formula  symmetry  system  functional  remark  result
disodium telluride (Na$_{2}$Te)  Fm$\bar{3}$m, #225  (111) face, 4.1 Å thin film  PBE0@PBE  -  theoretical energy band gap 3.7 eV
calcite (calcium carbonate)  -  fluorine-for-oxygen substitution, on 1 of 24 sublattice sites  r²SCAN  -  lattice parameter along the a axis 4.998 Å; cell parameter along the c axis 17.03 Å; average distance from the dopant site to its nearest neighbor 1.528 Å; relative change in volume per atom 0.323 %
SnSi3  P3m1  -  r²SCAN  -  elastic stiffness coefficient c$_{44}$ 40.85 GPa; Hill-averaged Poisson ratio 0.222; polycrystalline longitudinal sound velocity 6.383 km s⁻¹; polycrystalline transverse sound velocity 3.814 km s⁻¹; Θ$_{D}$ (elastic) 438.7 K
MgO  Fm-3m  Cl substituting for O, 1 in 16  r²SCAN  doubtful  net magnetic moment of the simulation cell (spin only) 0.000 Bohr magnetons; largest local spin magnetic moment μ$_{spin}$ 0.000 Bohr magnetons